tetragonal CoNiCu3Al5 (space group P4mm) was studied in HSE, where its magnetization M equals 0.08 Bohr magnetons per atom.
Within HISS, tetragonal IrPtNiGa (space group P4/nmm) (remark: doubtful: it relaxed to a cell whose proportions differ from the given one's by over 8%) is found to have a magnetization M of 0.41 Bohr magnetons per atom.
Within mBEEF, monoclinic HfVO4 (space group C2/m) is found to have a magnetization M of 0.17 Bohr magnetons per atom.
Within r²SCAN, rhombohedral KMoBr6 (space group R-3m) (same cell size and shape as RbMoBr6) is found to have a magnetization M of 0.12 Bohr magnetons per atom.